{"formula": "B1 aluminum nitride", "case": "+1% biaxial strain in the (001) plane, other dimensions held", "xc": "r2SCAN", "total energy per atom referenced to zero strain [meV atom⁻¹]": 3.055, "average in-plane stress (tensile positive) [GPa]": 6.156}
{"formula": "monoclinic LaLuY2O6", "sg": "Pm, No. 6", "case": "+1% uniaxial strain along [100]", "xc": "r2SCAN", "a-axis lattice constant [Å]": 5.927, "unit cell dimension b [Å]": 3.663, "lattice parameter c [Å]": 6.503, "crystal density [g cm⁻³]": 6.912, "mean nearest-neighbour (NN) spacing [Å]": 2.260, "shortest Y–neighbor distance in the first coordination shell [Å]": 2.173}
{"formula": "LiZrPdGa", "sg": "F-43m", "xc": "PBEsol", "harmonic mean of the directional hole effective masses [m_e]": 0.727, "Voigt–Reuss–Hill shear modulus [GPa]": 64.67, "Young's modulus E in the Hill approximation [GPa]": 165.8, "elastic modulus C11 [GPa]": 173.6, "elastic modulus C12 [GPa]": 103.1}
{"formula": "tetragonal titanium monoselenide", "sg": "P4/mmm, No. 123", "xc": "r2SCAN", "transverse acoustic velocity v_T in polycrystalline form [km/s]": 3.978, "θ_D^el [K]": 513.3}